Simulation summary

Within DFT (PBE), RuIr2B2 (space group R3m) is found to have a D_calc of 14.86 g/cm3, a decomposition energy ΔE_d (compound minus competing phases) of 13 meV/atom, a cohesive energy of the solid of 6.99 eV atom⁻¹ and a DOS at E_F of 0.60 per eV per atom. Within r2SCAN meta-GGA, K2Nb2MoO9 (space group P-1) is found to have a D_calc of 4.57 g/cm3 and a cohesive energy of the solid of 5.82 eV atom⁻¹. KNaSrSn (space group F-43m) was studied in r2SCAN meta-GGA, where its D_calc equals 3.36 g/cm3, its decomposition energy ΔE_d (compound minus competing phases) equals 37 meV/atom and its cohesive energy of the solid equals 2.12 eV atom⁻¹. Within r2SCAN meta-GGA, ScMn6Ge6 (space group Immm) is found to have a D_calc of 7.32 g/cm3, a decomposition energy ΔE_d (compound minus competing phases) of 17 meV/atom, a cohesive energy of the solid of 3.86 eV atom⁻¹ and a DOS at E_F of 0.40 per eV per atom. CuCoF6 (space group P21/c) was studied in r2SCAN+U, where its D_calc equals 4.27 g/cm3. YAl2 (yttrium dialuminide) (space group Fd-3m) was studied in r2SCAN meta-GGA, where its D_calc equals 3.92 g/cm3, its decomposition energy ΔE_d (compound minus competing phases) equals -93 meV/atom, its cohesive energy of the solid equals 4.35 eV atom⁻¹ and its DOS at E_F equals 0.60 per eV per atom. Experiment gives it a density of 3.933 g/cm³ (X-ray density). GdMn2H6 (space group F-43m) was studied in r2SCAN meta-GGA, where its D_calc equals 6.04 g/cm3, its decomposition energy ΔE_d (compound minus competing phases) equals -32 meV/atom and its cohesive energy of the solid equals 3.08 eV atom⁻¹. Within DFT (PBE), Ta5MoB4 (space group P4/m) is found to have a D_calc of 13.90 g/cm3, a decomposition energy ΔE_d (compound minus competing phases) of 0 meV/atom, a cohesive energy of the solid of 7.89 eV atom⁻¹ and a DOS at E_F of 0.28 per eV per atom. MnZrV2O8 (space group P2) was studied in r2SCAN+U, where its D_calc equals 4.98 g/cm3 and its decomposition energy ΔE_d (compound minus competing phases) equals 52 meV/atom. NaFe(AsO4)(OH) (space group Cc) was studied in r2SCAN+U, where its D_calc equals 3.89 g/cm3. Within r2SCAN meta-GGA, NiBeAl (space group Pnma) is found to have a D_calc of 4.85 g/cm3, a decomposition energy ΔE_d (compound minus competing phases) of 91 meV/atom, a cohesive energy of the solid of 4.42 eV atom⁻¹ and a DOS at E_F of 0.29 per eV per atom. Within r2SCAN meta-GGA, SrPd2Cu2Si4 (space group P42mc) is found to have a D_calc of 6.12 g/cm3, a decomposition energy ΔE_d (compound minus competing phases) of 125 meV/atom, a cohesive energy of the solid of 4.39 eV atom⁻¹ and a DOS at E_F of 0.30 per eV per atom. Sb2C6AsF9 (space group P1) was studied in r2SCAN+rVV10, where its D_calc equals 3.88 g/cm3, its decomposition energy ΔE_d (compound minus competing phases) equals 14 meV/atom, its cohesive energy of the solid equals 5.11 eV atom⁻¹ and its DOS at E_F equals 0.00 per eV per atom. Within r2SCAN meta-GGA, K7Sr2Ni (space group C2/m) is found to have a D_calc of 1.33 g/cm3, a decomposition energy ΔE_d (compound minus competing phases) of 38 meV/atom, a cohesive energy of the solid of 1.38 eV atom⁻¹ and a DOS at E_F of 0.64 per eV per atom. Within r2SCAN+U, LiFeF4 (space group I-4) is found to have a D_calc of 1.59 g/cm3 and a decomposition energy ΔE_d (compound minus competing phases) of 153 meV/atom. Within r2SCAN meta-GGA, BaPbV2O6 (space group I4mm) is found to have a D_calc of 6.61 g/cm3, a decomposition energy ΔE_d (compound minus competing phases) of 97 meV/atom and a cohesive energy of the solid of 5.65 eV atom⁻¹. Li14Si5 (space group R-3m) was studied in DFT (PBE), where its D_calc equals 1.44 g/cm3, its decomposition energy ΔE_d (compound minus competing phases) equals 24 meV/atom, its cohesive energy of the solid equals 2.63 eV atom⁻¹ and its DOS at E_F equals 0.32 per eV per atom. Within r2SCAN meta-GGA, antiperovskite Sc3InC is found to have a D_calc of 4.64 g/cm3, a decomposition energy ΔE_d (compound minus competing phases) of -177 meV/atom, a cohesive energy of the solid of 5.23 eV atom⁻¹ and a DOS at E_F of 0.07 per eV per atom. ScSeI (space group P3m1) was studied in r2SCAN+rVV10, where its D_calc equals 4.69 g/cm3, its decomposition energy ΔE_d (compound minus competing phases) equals 39 meV/atom and its cohesive energy of the solid equals 4.49 eV atom⁻¹. Na4(N3)I3 (space group P-3m1) was studied in DFT (PBE), where its D_calc equals 2.55 g/cm3, its decomposition energy ΔE_d (compound minus competing phases) equals 89 meV/atom and its cohesive energy of the solid equals 3.12 eV atom⁻¹. Within r2SCAN+rVV10, YC7I2 (space group C2/m) is found to have a D_calc of 4.09 g/cm3, a cohesive energy of the solid of 6.56 eV atom⁻¹ and a DOS at E_F of 0.14 per eV per atom. LiRh2Tl (space group Fm-3m) was studied in r2SCAN meta-GGA, where its D_calc equals 11.27 g/cm3, its decomposition energy ΔE_d (compound minus competing phases) equals 86 meV/atom, its cohesive energy of the solid equals 3.69 eV atom⁻¹ and its DOS at E_F equals 0.58 per eV per atom. Within r2SCAN meta-GGA, Mg2ScRuO6 (space group P1) is found to have a D_calc of 4.49 g/cm3. Within r2SCAN+rVV10, Tl4Pb3Se5 (space group R-3m) is found to have a D_calc of 8.27 g/cm3, a decomposition energy ΔE_d (compound minus competing phases) of 8 meV/atom and a cohesive energy of the solid of 3.22 eV atom⁻¹.